Simulation summary

r²SCAN+rVV10 predicts that SrCaIrSi (space group R3m, No. 160) has an energy cost of exfoliation per unit area (ΔE_exf) of 50.5 meV Å⁻², an E_exf of 184 meV/atom, a N(EF) of the monolayer of 0.67 per eV per atom, a vacuum level shift ΔE_vac across the layer of 0.47 eV and a net magnetic moment of the monolayer of 0.37 μB per formula unit.
r²SCAN+rVV10 gives chromium diselenide (space group P-3m1, No. 164) an energy cost of exfoliation per unit area (ΔE_exf) of 29.4 meV Å⁻², an E_exf of 105 meV/atom, a N(EF) of the monolayer of 0.59 per eV per atom, a work function of the layer of 6.06 eV and a net magnetic moment of the monolayer of 2.29 μB per formula unit.
r²SCAN+rVV10 gives Co2MnSe6 (space group C2/m, No. 12) an energy cost of exfoliation per unit area (ΔE_exf) of 23.9 meV Å⁻², an E_exf of 80 meV/atom, an exfoliation energy from a more stable stacking of 25.2 meV Å⁻², a N(EF) of the monolayer of 0.31 per eV per atom and a work function of the layer of 5.64 eV.
r²SCAN+rVV10 predicts that CrP2S6 (space group R3, No. 146) has an energy cost of exfoliation per unit area (ΔE_exf) of 17.3 meV Å⁻², an E_exf of 57 meV/atom, an exfoliation energy from a more stable stacking of 17.9 meV Å⁻² and a work function of the layer of 6.54 eV.
r²SCAN+rVV10 gives PdZr2Se6 (space group C2/m) an energy cost of exfoliation per unit area (ΔE_exf) of 19.9 meV Å⁻², an E_exf of 72 meV/atom, a N(EF) of the monolayer of 0.37 per eV per atom, a work function of the layer of 5.91 eV and a layer thickness d (between outermost atomic centres) of 4.00 Å.
r²SCAN+rVV10 gives silver(I) tellurite (space group C2/m, No. 12) an energy cost of exfoliation per unit area (ΔE_exf) of 15.1 meV Å⁻², an E_exf of 35 meV/atom and an exfoliation energy from a more stable stacking of 29.0 meV Å⁻².
r²SCAN+U+rVV10 predicts that TiBrCl (space group Pmn21, No. 31) has an energy cost of exfoliation per unit area (ΔE_exf) of 11.6 meV Å⁻², an E_exf of 48 meV/atom, an exfoliation energy from a more stable stacking of 12.1 meV Å⁻² and a monolayer IP of 5.27 eV.
r²SCAN+rVV10 predicts that CuNb4Te2Se6 (space group C2/m, No. 12) has an energy cost of exfoliation per unit area (ΔE_exf) of 21.7 meV Å⁻², an E_exf of 36 meV/atom, an exfoliation energy from a more stable stacking of 24.2 meV Å⁻², a N(EF) of the monolayer of 0.43 per eV per atom and a work function of the layer of 5.35 eV.
r²SCAN+rVV10 gives TlInF2 (space group P4mm, No. 99) an energy cost of exfoliation per unit area (ΔE_exf) of 32.3 meV Å⁻², an E_exf of 127 meV/atom, an exfoliation energy of the unrelaxed monolayer of 55.6 meV Å⁻² and a vacuum level shift ΔE_vac across the layer of 1.42 eV.
r²SCAN+rVV10 predicts that HfS2 (space group P-3m1) has an energy cost of exfoliation per unit area (ΔE_exf) of 18.0 meV Å⁻², an E_exf of 68 meV/atom and a monolayer IP of 6.70 eV.
r²SCAN+U+rVV10 predicts that CrIrCl6 (space group C2, No. 5) has an energy cost of exfoliation per unit area (ΔE_exf) of 13.9 meV Å⁻², an E_exf of 54 meV/atom and a monolayer IP of 6.76 eV.
r²SCAN+rVV10 predicts that C16H12MnN2O4 (space group P-1, No. 2) has an energy cost of exfoliation per unit area (ΔE_exf) of 15.5 meV Å⁻², an E_exf of 20 meV/atom, a monolayer IP of 3.83 eV and an E_vac − E_CBM (monolayer) of 2.69 eV.